First-principles data

PbV₂P₄O₁₄ in P1̄, triclinic / r2SCAN+U / net magnetic moment μ: 0.2 Bohr magnetons per atom
Cu₄Y₂Ge₃Si in P4̄m2, tetragonal / DFT-r2SCAN / calculated band-gap energy: 0.0 eV